| compound | system | method | remark | ¹⁷O quadrupolar coupling constant C_Q [MHz] |
|---|---|---|---|---|
| amorphous In-Ga-Zn-O (In:Ga:Zn = 2:3:1) | O atom (bonded to 3 In and 1 Ga; 2.85 Å from the defect) at an O vacancy holding one H (charge -1; as H on metal; the missing O was bonded to 2 In and 2 Ga; nearest metals In at 1.6 Å, In at 2.1 Å, Ga at 2.2 Å, Ga at 2.3 Å and Zn at 3.4 Å) | LAK on r2SCAN geometries | such values missed their lab check; a learned potential made the glass; metals trap two of the electrons, and in HSE06 such forms are almost never as stable as charge +1 | 1.40 |
| amorphous In-Ga-Zn-O (In:Ga:Zn = 10:1:1) | O atom (bonded to 2 In and 1 Ga; 3.09 Å from the defect) at an O vacancy holding one H (charge -1; as H on metal; the missing O was bonded to 3 In and 1 Ga; nearest metals In at 1.8 Å, Ga at 1.9 Å, In at 2.4 Å, In at 2.8 Å and In at 3.4 Å) | LAK on r2SCAN geometries | such values missed their lab check; a learned potential made the glass; it may ionize in a larger cell; metals trap two of the electrons, and in HSE06 such forms are almost never as stable as charge +1 | 3.04 |